Q: What does RPBE//rev-vdW-DF2 give for the reaction cyclo[C(CH2CH3)(Si)CHCHCHCH]* → (EtCp)* + Si* on Ni/Si-terminated NiSi(010) (axes b < a < c)?
A: The forward activation barrier from the adsorbed reactant is 0.44 eV.